DFT-PBEsol run on In₃Ga₃NP₄As in P1 finished: energy of formation = -0.24 eV/atom
r2SCAN+rVV10 run on Cs2NiBr5 in I4mm, (100) surface, 15.0 Å film finished: electron affinity = 5.72 eV
PET-OMat-S (machine-learned potential) run on Ti3Pt2Zn in Pmma, V substituting for Ti (next to 4 Pt, 4 Ti and 4 Zn), 1 in 12 finished: substitution energy = 0.65 eV
SevenNet-l3i5 (machine-learned potential) run on Sc₄C₂F (112̄0) in R3̄m, thickness t = 4.9 Å finished: surface energy = 1.46 J/m2
DFT-PBEsol run on Ti3Mn4Cr in Im-3m finished: net moment = 0.11 μB/atom
DFT-r2SCAN run on Li2FeSiO4 in Pmn21, Cr substituting for Fe, 1 in 4 finished: net spin moment of the cell = 16 μB, largest spin moment on one atom = 3.409 μB
DFT-r2SCAN run on CuGaW2O8 in C2/c, P substituting for O (next to 1 Cu and 2 W), 1 in 32 finished: net spin moment of the cell = 1 μB, largest spin moment on one atom = 0.325 μB
SevenNet-0+D3(BJ) (machine-learned potential) run on YHBrI in P3̄m1, atomically thin sheet, N = 3 layers finished: cleavage energy = 0.28 J/m2
MS0 run on LiZrCuAu₃ in R3m finished: volume = 16.8 Å³/atom
DFT-r2SCAN run on Ga₄Al₈P₁₁Se in Cm finished: calculated widest gap near the Fermi level = 1.690 eV, calculated gap between filled and empty levels = 0.000 eV
DFT-HSE06 run on Mg3Hg2Se5 in I-4m2, (100) surface, 6.4 Å film finished: calculated band gap = 1.87 eV
MS0 run on SrLa₂S₂F₄ (100) in I4/mmm, thickness t = 6.0 Å finished: ionization energy = 4.61 eV
HSEsol run on Co₂V₂O₇ (110) in C2/m, thickness t = 9.8 Å finished: net moment = 0.55 μB/atom
DFT-HSE06 run on YSc₂In₃Se₆ in C2/m, lead substituting for indium (site 1 of 2), 1 out of 9 finished: calculated gap between filled and empty levels = 0.179 eV, net spin moment of the cell = 1 μB, largest spin moment on one atom = 0.298 μB
PET-MAD-S 1.6 (machine-learned potential) run on ordered BaSn₀.₅Si₀.₂₅Ge₂.₂₅ in Cm finished: volume = 26.4 Å³/atom
vdW-DF3-opt1 run on VW2Si6 in I4/mmm finished: density of states within about 0.2 eV of the Fermi level = 0.274 states/eV per atom
r2SCAN+rVV10 run on Ta₆Mo₅Co (001) in Immm, thickness t = 6.7 Å finished: density of states within about 0.2 eV of the Fermi level = 0.915 states/eV per atom, spin polarisation near the Fermi level = -5.50 %, largest spin moment on one atom = 1.642 μB
DFT-r2SCAN run on Rb₂NaRhF₆ (110) in Fm3̄m, thickness t = 6.0 Å finished: surface energy = 0.52 J/m2
PET-OMAD-S (machine-learned potential) run on VPdS₂ in P6̄m2 finished: volume = 15.1 Å³/atom
DFT-r2SCAN run on FeIr2Ni8 in C2/m finished: calculated band gap = 0.00 eV
MACE-MPA-0 (machine-learned potential) run on SrPdP in Amm2 finished: energy of formation = -1.02 eV/atom
HSE12 run on HfZr3O in R-3m, Se substituting for O, 1 in 7 finished: density of states within about 0.4 eV of the Fermi level = 0.449 states/eV per atom
r2SCAN+rVV10 run on Cd₄Zn₃S₄Se₃ in R3m, nitrogen substituting for sulfur (site 3 of 4), 1 out of 12 (remark: doubtful: it includes the strain energy of another functional's geometry) finished: substitution energy = 3.68 eV
PBEsol+DMFT run on LiTl2TiCl6 in R-3 finished: largest lasting moment of a d shell in the paramagnet = 0.997 μB, largest instantaneous moment of a d shell = 1.387 μB
SOGGA run on WTi₂SiC₄ (112̄0) in P3m1, thickness t = 4.8 Å finished: electron affinity = 3.84 eV
HISS+SOC run on YPdNiIn, thin (110)-oriented layer, roughly 9 angstroms thick finished: work function = 3.40 eV
DFT-HSE06 run on ordered Ga₀.₆Al₀.₄P₀.₄Sb₀.₆ (010) in Cm, thickness t = 6.2 Å finished: ionization energy = 5.38 eV
HSE12s run on In₂Al₂NP₃ (112̄0) in P3m1, thickness t = 3.8 Å finished: ionization energy = 6.26 eV
DFT-PBEsol run on TiTa₂W₈ (100) in C2/m, thickness t = 15.6 Å finished: surface energy = 3.70 J/m2
TM run on two-layer pseudowollastonite (CaSiO₃), iron substituting for silicon (site 1 of 2), 1 out of 6 finished: net spin moment of the cell = 3.998 μB, largest spin moment on one atom = 2.973 μB
MACE-MPA-0 (machine-learned potential) run on Nb₂CrRu in P4/mmm finished: elastic constant C44 = 51.89 GPa, Poisson's ratio (Hill average) = 0.365, longitudinal speed of sound in a polycrystal = 6.153 km/s, transverse speed of sound in a polycrystal = 2.836 km/s, elastic Debye temperature = 382.1 K
DFT-r2SCAN run on AgCuIn₂Te₂S₂ in Fmm2 finished: energy of mixing from AgCuIn2S4 and AgCuIn2Te4 in the I-42m structure = 41.84 meV/atom